a parallel bilayer of BN in Ab Ab stacking, under a vertical pressure of 4 GPa, sites lettered from the bottom, anions in capitals / LDA (remark: not checked against measurements) / energy (enthalpy) relative to Ab Bc stacking 66.78 meV per unit cell / van der Waals gap (distance between facing atomic planes) 3.246 Å